DFT results

* Au1 S4 V2(110) slab (Imm2, orthorhombic), 12.3 Å film: HSE12s theoretical bandgap 0.59 eV
* I2 S2 Ti1 (C2/m, monoclinic), ultrathin sheet, 3 layers: DFT (LDA) theoretical bandgap 0.64 eV
* C4 Hf1 Si1 Zr2(112̄0) slab (P3m1, trigonal), 6.9 Å film: DFT-HSE06 theoretical bandgap 1.15 eV
* Fe1 Pt4(110) slab (I4/m, tetragonal), 13.0 Å film: PBEsol+DMFT theoretical bandgap 0.00 eV
* Hf2TiSSe5 (P1): HSE06+D3 theoretical bandgap 0.75 eV
* In1 Sn1(001) slab (Pmmn, orthorhombic), 20.1 Å film: DFT-r2SCAN theoretical bandgap 0.00 eV [experiment: bulk In1 Sn1 (phase not stated): band gap = 0 eV (a metal, no gap)]
* Ag2 Al1 Ba1 Se4 (I222, orthorhombic): PBEsol+D3(BJ) theoretical bandgap 0.00 eV
* V1 W3(110) slab (Fm3̄m, cubic), 6.6 Å film: DFT-HSE06 theoretical bandgap 0.00 eV
* Ni3 W1 Zn2 (P4/mmm, tetragonal): AM05 theoretical bandgap 0.00 eV
* Hf3 In1 Ti1(001) slab (Cmcm, orthorhombic), 8.7 Å film: HISS theoretical bandgap 0.00 eV
* ordered Cd₀.₅Zn₀.₅S(110) slab (Pmc2₁, orthorhombic), 6.8 Å film: DFT (LDA) theoretical bandgap 2.04 eV
* B1 C3 Mo4 Ta2 (Amm2, orthorhombic): rSCAN theoretical bandgap 0.00 eV
* Al2 Cu1 Pt1 Ru2 (P4/mmm, tetragonal): GAM theoretical bandgap 0.00 eV
* Cr1 Pd2 Ru6 (Immm, orthorhombic): DFT-r2SCAN theoretical bandgap 0.00 eV
* Ge2 La1 Rh1 Zn1 (I4̄m2, tetragonal): DFT-r2SCAN theoretical bandgap 0.00 eV
* Ir1 Nb3 Pt2(101) slab (P4/mmm, tetragonal), 5.5 Å film: BLYP theoretical bandgap 0.00 eV
* C2 Si1 Ti1(110) slab (Pmc2₁, orthorhombic), 11.4 Å film: DFT-HSE06 theoretical bandgap 1.60 eV
* RaAg2SiS4 (I222): DFT-r2SCAN theoretical bandgap 1.44 eV
* Ce1 Cr1 S3 (Pnma, orthorhombic): rVV10 theoretical bandgap 0.00 eV
* Rh2 Sb1(100) slab (Pnma, orthorhombic), 5.7 Å film: DFT-HSE06 theoretical bandgap 0.00 eV
* O3 Sn2 Sr1 (Cmcm, orthorhombic): DFT-HSE06 theoretical bandgap 1.00 eV
* Fe1 P2 Ru1 (C2, monoclinic): vdW-DF2 theoretical bandgap 0.00 eV
* La3CePt16In4 (P-43m): DFT-r2SCAN theoretical bandgap 0.00 eV
* Al3 Ga2 In1 P4 Sb2 (P1, triclinic): DFT-HSE06 theoretical bandgap 1.68 eV